| Compound | Symmetry | Theory | Binding energy of the lowest zero-momentum exciton [eV] | Photon energy of the first optically allowed exciton resonance [eV] | n_BSE(589 nm) |
|---|---|---|---|---|---|
| YAlF6 | Fm-3m, #225 | HSE06+BSE | 2.317 | 8.062 | 1.451 |